DFT results

crystal  system  functional  Y–Br distance (center to ligand) [Å]  Br–Y–Br valence angle [°]
gaseous YBr2⁺  singlet, cation of: yttrium dibromide  ωB97X-D3(BJ)  2.476  114
gaseous YBr3  name: yttrium tribromide  ωB97X-D3(BJ)  2.573  120